Within r2SCAN+rVV10, Sc2STe2 (R-3m) (+1.6% biaxial strain in the (0001) plane) is found to have an energy difference ΔE with respect to the unstrained lattice of 4.124 meV per atom and a mean in-plane normal stress in the tension-positive convention of 1.637 GPa.
InSc3N4 (R3m) (+3.6% biaxial strain in the (0001) plane) was studied in r²SCAN (remark: doubtful: two programs disagree under PBEsol), where its energy difference ΔE with respect to the unstrained lattice equals 30.05 meV per atom.
Within PET-OMat-S (machine-learned potential), BaIrSiO₆ (P312, No. 149) (applied [0001]–[112̄0] shear of +4.5%) is found to have an energy difference ΔE with respect to the unstrained lattice of 2.681 meV per atom and a shear stress of 1.318 GPa.
Within EAM (force field), FePt₂Ni (P4/mmm, No. 123) (+1.5% equibiaxial strain in (001)) is found to have an energy difference ΔE with respect to the unstrained lattice of 1.805 meV per atom and a mean in-plane normal stress in the tension-positive convention of 1.390 GPa.
LaAuO₂ (Pnnm, No. 58) (+0.5% equibiaxial strain in (010)) was studied in optB88-vdW, where its energy difference ΔE with respect to the unstrained lattice equals 0.464 meV per atom and its mean in-plane normal stress in the tension-positive convention equals 0.859 GPa.
Within PET-OMat-S (machine-learned potential), Sc₄SeTe₂ (R3̄m, No. 166) (+0.5% equibiaxial strain in (112̄0)) is found to have an energy difference ΔE with respect to the unstrained lattice of 0.471 meV per atom and a mean in-plane normal stress in the tension-positive convention of 0.605 GPa.
Within SevenNet-0 (machine-learned potential), AgCu4NiSn2 (Pm) (+1% biaxial strain in the (010) plane) is found to have an energy difference ΔE with respect to the unstrained lattice of 0.885 meV per atom and a mean in-plane normal stress in the tension-positive convention of 0.929 GPa.
Ti₃HfCN₃ (P4/mmm, No. 123) (uniaxially strained by +4.5% along [110]) was studied in GFN1-xTB (tight binding), where its energy difference ΔE with respect to the unstrained lattice equals 18.91 meV per atom and its σ_uniaxial (tensile > 0) equals 12.74 GPa.
Co4PdCu (P-6) (-0.8% uniaxial strain along [11-20]) was studied in SevenNet-l3i5 (machine-learned potential), where its energy difference ΔE with respect to the unstrained lattice equals 0.362 meV per atom and its σ_uniaxial (tensile > 0) equals -1.206 GPa.
Within CHGNet 0.3.0 (machine-learned potential), RuSb (Pnma, No. 62) (+1.6% equibiaxial strain in (010)) (remark: doubtful: it relaxed to a cell whose proportions differ from the given one's by over 8%) is found to have an energy difference ΔE with respect to the unstrained lattice of 1.874 meV per atom and a mean in-plane normal stress in the tension-positive convention of 1.008 GPa.
Within r2SCAN+D3(BJ), C₁₂H₁₆CdN₂S₈ (C2/m, No. 12) (+0.8% equibiaxial strain in (010)) is found to have an energy difference ΔE with respect to the unstrained lattice of 0.123 meV per atom and a mean in-plane normal stress in the tension-positive convention of 0.207 GPa.
Rh₇Al (Fm3̄m, No. 225) (-0.75% equibiaxial strain in (001)) was studied in PET-MAD-S 1.6 (machine-learned potential), where its energy difference ΔE with respect to the unstrained lattice equals 1.863 meV per atom and its mean in-plane normal stress in the tension-positive convention equals -2.948 GPa.